LDA run on HfPtSSe3 (space group Pm) (remark: without LO-TO splitting) finished: ω_max(Γ) = 388 cm-1
PBEsol run on CoNi4Al5 (space group P4/mmm) (remark: without LO-TO splitting) finished: ω_max(Γ) = 373 cm-1
PBE run on TaSiC2 (space group P63mc) (remark: without LO-TO splitting) finished: ω_max(Γ) = 715 cm-1
SevenNet-l3i5 (machine-learned potential) run on TlInP2 (space group R3m) (remark: without LO-TO splitting) finished: ω_max(Γ) = 315 cm-1